HSE06 hybrid DFT run on Mg2O8Si2Sn (C2/m) finished: electron effective mass = 0.40 mₑ
DFT-LDA run on C4H10Cl2N10Zn (C2/c), +3.6% biaxial strain in the (001) plane finished: calculated electronic band gap = 4.19 eV
r2SCAN meta-GGA run on Co3NiSi4Ti2 (C222) finished: density ρ = 5.854 g/cm³, average nearest-neighbor distance ⟨dNN⟩ = 2.316 Å, cell parameter a = 5.098 Å, cell length b = 9.686 Å, cell length c = 5.096 Å, mean bond length between the Ti site and its 16 nearest neighbours = 2.905 Å
MACE-MPA-0 (machine-learned potential) run on HfAu5Zn4 (P4/mmm), -2% biaxial strain in the (001) plane finished: atomic volume = 16.7 Å³/atom
MACE-MPA-0 (machine-learned potential) run on Cl6CsRe (R-3m), external pressure of 1 GPa finished: atomic volume = 30.1 Å³/atom
r2SCAN+D3(BJ) run on C8H18N2O4 (C2/m), external pressure of 1.5 GPa finished: volume change = -7.690 %
WC run on antiperovskite Ba3SnO (Pm-3m), +1.5% uniaxial strain along [001] finished: lowest ω_opt(Γ) (< 0 if imaginary) = 42.87 cm⁻¹
SCAN run on Pd2CuIn (P4/mmm) finished: density of states within about 0.2 eV of the Fermi energy = 0.209 states/eV per atom
EAM (force field) run on Ni6PdPt (Cm) (remark: without LO-TO splitting) finished: maximum zone-center phonon frequency (no LO-TO splitting) = 288 cm⁻¹
vdW-DF-cx run on BaSn2Te3 (P-3m1) finished: calculated direct gap Eg,dir = 0.695 eV
DFT (PBEsol) run on Cu4GeSnTe6 (Cm), uniaxial [010] strain of -0.5% finished: atomic volume = 27.1 Å³/atom
DFT-LDA run on Ba2HfMoO6 (Fm-3m) finished: atomic volume = 13.3 Å³/atom
SCAN run on CoRh4 (I4/m), lattice fixed to that of IrRh4 finished: calculated electronic band gap = 0.00 eV
rev-vdW-DF2 run on montroydite (HgO) (Pnma), -2.4% uniaxial strain along [010] finished: onset of the high-absorption region (α ≥ 10/μm) = 2.425 eV, reflectance R at λ = 589 nm = 24.14 %, index of refraction at 589 nm = 2.907, extinction coefficient κ (λ = 589 nm) = 0.253, index of refraction at 193 nm = 2.006, extinction coefficient κ (λ = 193 nm) = 1.252 [measured: unstrained HgO (Pnma): refractive index = 2.5 (293 K)]
r2SCAN meta-GGA run on AuPbPdZr (F-43m) finished: heat of formation = -0.39 eV atom⁻¹
PBEsol+SOC run on AgMgPt4 (F-43m) (remark: doubtful) finished: density of states within about 0.2 eV of the Fermi energy = 0.483 states/eV per atom